Computed values

[DFT (PBEsol)] Sc2Co6B (space group Fm-3m, No. 225), neutral Co on the Sc site, 36 atoms per supercell: mean density of states in a window of roughly ±0.4 eV centred on EF = 1.151 states/eV per atom, spin polarization around the Fermi energy = -44.20 %, total magnetization of the cell = 21.34 Bohr magnetons, maximum site-projected spin moment = 1.900 Bohr magnetons